Crystal, Symmetry, System, Method, Remark, Work function Φ [eV], lab value
TiN, "Fm3̄m, no. 225", "(243) surface plane, stepped N-terminated (111), no reconstruction, most stable PBEsol step termination at mid-range μ, minimum coordination 3 on N, ΔN_N = −1 per period vs. bulk and terraces", LDA on rescaled PBEsol geometries, not checked against measurements, 5.4, TiN (Fm-3m): work function = 4.6 eV